{"formula": "ordered LiGaSTe0.5Se0.5", "sg": "P1", "xc": "PET-OMat-S (machine-learned potential)", "energy of mixing from LiGaSTe and LiGaSSe in the Cc structure [meV/atom]": 5.016}